Simulation summary

## a parallel bilayer of WSi2N4 midway between AbBcBbA BcCaCcB and AbBcBbA CaAbAaC stacking, under a vertical pressure of 4 GPa, sites lettered from the bottom, anions in capitals
optB86b-vdW results
remark: not checked against measurements
energy (enthalpy) relative to AbBcBbA BcCaCcB stacking: 25.86 meV per unit cell
interlayer spacing d (between the facing atomic planes): 2.792 angstrom